Simulation summary

formula & space group & case & theory & remark & result \\
\hline
Sc₁₆NiCa₇Se₃₂ & C2/m, no. 12 & - & HSEsol & - & ρ_calc 4.38 g/cm^3; energy relative to the most stable decomposition products 26 meV atom⁻¹ \\
Rh₆VTi₅ & P4/mmm, no. 123 & - & r2SCAN meta-GGA & - & formation enthalpy -0.72 eV/atom \\
Sc₂Ge₂O₇ & P2₁/m, no. 11 & - & r2SCAN+rVV10 & - & ρ_calc 4.43 g/cm^3; energy relative to the most stable decomposition products 104 meV atom⁻¹; cohesive energy of the solid 6.06 eV/atom \\
Sc₂AsTe & R3̄m, no. 166 & - & r2SCAN+rVV10 & - & equilibrium crystal shape (ECS) elongation 1.01; particle flatness (Wulff model) 1; relative area of the most exposed facet family in the Wulff construction 97 %; average surface energy of the equilibrium crystal shape 0.74 J m⁻²; energy of formation of a 5 nm nanocrystal -1.372 eV/atom; sphericity of the equilibrium crystal shape 0.81 \\
olivine-type Mg₂GeSe₄ & - & - & derived from HSE06, and from the study of doping limits (r2SCAN+rVV10, against HSE06's band edges) & - & width of the Fermi-level window between the doping limits 1.94 eV \\
Al₃Pr₂Si & Pmm2, no. 25 & - & r2SCAN meta-GGA & - & shear modulus of elasticity 58 GPa; elastic modulus 138 GPa \\
Y5Sn4 & Cmce & (010) surface & r2SCAN meta-GGA & - & workfunction 3.15 eV \\
hexagonal antiperovskite Ba₃SbN & - & O-for-N substitution & a hydrogen-like model (on r2SCAN+rVV10's band mass) & a hydrogen-like estimate & deepest defect transition level measured from the nearer of the VBM and CBM (HSE06) 0.01 eV; dopant donor level below the CBM (HSE06) 0.01 eV \\